Within MS-PBEl, a Ga substitutional on Ge (next to 3 Ir and 6 Mg) in hexagonal IrMgGe in P6̄2m, no. 189 (1 in 9) is found to have a density of states N(E) averaged over approximately EF ± 0.4 eV of 0.326 states/eV per atom.
A neutral In-on-Ca antisite in Ca2Pt3InGa4 in P-4m2 (30-atom cell) was studied in DFT-HSE06, where its density of states N(E) averaged over approximately EF ± 0.4 eV equals 0.367 states/eV per atom.
Within DFT-PBEsol, a F substitutional on O (next to 1 Nb) in tetragonal MoNbO₅ in P4/nmm, no. 129 (1 in 20) is found to have a density of states N(E) averaged over approximately EF ± 0.4 eV of 0.347 states/eV per atom.
Within DFT (LDA), a neutral Cu vacancy (4-fold site) in rhombohedral GaCu₄P₁₀ in R3m, no. 160 (30-atom cell) is found to have a density of states N(E) averaged over approximately EF ± 0.4 eV of 0.428 states/eV per atom.
Within DFT-HSE06, a neutral Zn vacancy (site 2 of 3) in tetragonal ordered Mg₀.₂₅Zn₀.₇₅Cu in P4/mmm, no. 123 (32-atom cell) is found to have a density of states N(E) averaged over approximately EF ± 0.4 eV of 0.223 states/eV per atom.
Within r²SCAN+rVV10, a neutral Se vacancy (site 2 of 2) in Sc4PSe2S in P2/m (32-atom cell) is found to have a density of states N(E) averaged over approximately EF ± 0.4 eV of 0.455 states/eV per atom.
A neutral interstitial C atom in hexagonal Sc₈Te in P6̄2m, no. 189 (27-atom cell) was studied in r²SCAN+SOC, where its density of states N(E) averaged over approximately EF ± 0.4 eV equals 0.986 states/eV per atom.
A neutral Hf-on-Zr antisite defect in cubic ordered Hf₀.₅Zr₀.₅Ta₂ in F4̄3m, no. 216 (24-atom cell) was studied in DFT-PBEsol, where its density of states N(E) averaged over approximately EF ± 0.4 eV equals 1.760 states/eV per atom.
TaVSn2Se8 in P-1 was studied in MS-B86bl (remark: doubtful: the average over energy may be far from the value at the Fermi level itself, and can even change the other way), where its density of states N(E) averaged over approximately EF ± 0.4 eV equals 0.385 states/eV per atom.
Within DFT (LDA), a neutral Ba vacancy (13-fold site) in Ba2S in P4/nmm (24-atom cell) is found to have a density of states N(E) averaged over approximately EF ± 0.4 eV of 0.650 states/eV per atom.
A neutral As vacancy in tetragonal Ru₂MnAs in P4/mmm, no. 123 (32-atom cell) was studied in DFT-PBEsol, where its density of states N(E) averaged over approximately EF ± 0.4 eV equals 0.551 states/eV per atom, its degree of spin polarisation around EF equals 52.39 %, its net spin magnetisation per cell equals 26.45 Bohr magnetons and its max. atomic spin moment ms equals 3.212 Bohr magnetons.
Within DFT-r2SCAN, tetragonal IrZr₂ in I4/mcm, no. 140 is found to have a density of states N(E) averaged over approximately EF ± 0.4 eV of 0.976 states/eV per atom.
Within DFT-HSE06, a neutral Pt-on-Ir antisite defect in tetragonal Ga₂PtIrBa in P4/nmm, no. 129 (30-atom cell) is found to have a density of states N(E) averaged over approximately EF ± 0.4 eV of 0.357 states/eV per atom.
A Ni substitutional on Al in C11b AlCr₂ in I4/mmm, no. 139 (11.1% Ni) was studied in vdW-DF-cx, where its density of states N(E) averaged over approximately EF ± 0.4 eV equals 0.854 states/eV per atom.
Within DFT (LDA), a Sn substitutional on As in tetragonal In₂La₅As in I4/mcm, no. 140 (1 in 4) is found to have a density of states N(E) averaged over approximately EF ± 0.4 eV of 1.009 states/eV per atom.
A Ga substitutional on In in tetragonal InNi₂Lu₂ in P4/mbm, no. 127 (1 in 6) was studied in r²SCAN+SOC, where its density of states N(E) averaged over approximately EF ± 0.4 eV equals 0.644 states/eV per atom.